DFT results

Task: estimate the PBEsol result for InAl3Ni2 [#224].
Answer: calculated band gap 0.0 eV

Task: estimate the LDA result for IrMo2Si3 [#123].
Answer: energy of formation -0.3 eV/atom

Task: estimate the r2SCAN result for NbTaTi2Ge4As4 [#107].
Answer: energy of formation -0.5 eV/atom

Task: estimate the evGW0@PBEsol result for Zn3HgS2Se2 [#38].
Answer: calculated band gap 1.4 eV

Q: What does BEEF-vdW give for Pd2SrGeP [#107]?
A: The density of states within about 0.2 eV of the Fermi level is 0.446 states/eV per atom.

Task: estimate the PET-OMAD-S+D3(BJ) (machine-learned potential) result for MoRe2S5Se [#8].
Answer: bulk modulus 74 GPa

Q: What does HSE06 give for NiZnO2 [#47] (remark: doubtful)?
A: The hole mass (harmonic mean over directions) is 0.837 m_e.

Task: estimate the HSE06 result for Cu7Au [#225].
Answer: calculated band gap 0.0 eV